{"compound": "antiperovskite Sr3SnO", "method": "DFT (PBE)", "shear modulus (Hill average) [GPa]": 35.51, "Young's modulus (Hill average) [GPa]": 83.94, "elastic constant C11 [GPa]": 86.03, "elastic constant C12 [GPa]": 22.97, "elastic constant C44 [GPa]": 38.43, "Poisson's ratio (Hill average)": 0.182}
{"compound": "wurtzite mercury telluride", "space_group": "#186", "system": "keeping the CdTe lattice", "method": "SevenNet-l3i5 (machine-learned potential)", "bulk modulus [GPa]": 36, "expt.": "unstrained HgTe (zincblende, F-43m): bulk modulus 43 GPa"}
{"compound": "GeBiSbSe4", "space_group": "#8", "method": "PBE0@PBE", "calculated smallest direct gap [eV]": 0.749}
{"compound": "PbGeSi14", "space_group": "#111", "method": "PET-OMAD-S (machine-learned potential)", "elastic constant C44 [GPa]": 52.31, "Poisson's ratio (Hill average)": 0.275, "longitudinal speed of sound in a polycrystal [km/s]": 6.434, "transverse speed of sound in a polycrystal [km/s]": 3.587, "elastic Debye temperature [K]": 430.1}
{"compound": "In2Ga3AlAs6", "space_group": "#156", "method": "PET-MAD-S 1.6 (machine-learned potential)", "energy of formation [eV/atom]": -0.42}
{"compound": "IrCu5", "space_group": "#166", "system": "at 6 gigapascals", "method": "DFT (PBE)", "volume [Å³/atom]": 12.8}
{"compound": "CdZrTa2O8", "space_group": "#8", "method": "HSE06@PBE", "calculated smallest direct gap [eV]": 5.031}
{"compound": "AgInBi", "space_group": "#44", "system": "ε = +2% along [010], all other strain components zero", "method": "DFT (PBE)", "calculated band gap [eV]": 0.00}